Simulation summary

monoclinic K2CaSc2S5 (P2_1/m, No. 11); r2SCAN+rVV10; computed band gap: 2.07 eV
CsAuBr4 (C2/c); HSE; computed band gap: 2.43 eV
tetragonal BiOCl; GW (G0W0 from HSE06); computed band gap: 4.27 eV [experiment: band gap = 3.3 eV]
MgAlPTe (P3m1); r²SCAN; computed band gap: 1.50 eV
trigonal Nb3SeI7 (P3m1, No. 156); HSE; computed band gap: 1.18 eV
triclinic PtSi3P2 (P1, No. 1); r²SCAN; computed band gap: 0.71 eV
tetragonal Ba3O(CO4) (I4/mcm, No. 140); GW (G0W0 from r2SCAN); computed band gap: 5.98 eV
Mn2CrO6 (P42/mnm); r²SCAN; computed band gap: 0.55 eV
orthorhombic Pa2O4S (Cmmm, No. 65); r²SCAN; computed band gap: 2.00 eV
WSe3 (Ama2); HSE; computed band gap: 1.06 eV
rhombohedral Cs3AgTe2 (R-3c, No. 167); HSE; computed band gap: 2.65 eV
trigonal AgGaAl2O5 (P3m1, No. 156); HSE; computed band gap: 3.28 eV